Simulation summary

| Compound | Space group | System | Functional | Remark | Result |
|---|---|---|---|---|---|
| Ag₂CrGaF₈ | Cmmm | neutral fluorine vacancy (V_F) (next to 1 Ga), 24 atoms/cell | PBEsol+DMFT | - | maximum dynamically screened moment of a d shell in the paramagnetic state 2.937 μ_B; max. d-shell μ_inst 3.008 μ_B |
| Ca₄AsBiO | I4mm | nitrogen replacing oxygen (N_O), 1 out of 5 | WC | doubtful: it includes the strain energy of another functional's geometry | energy of substitution 4.16 eV |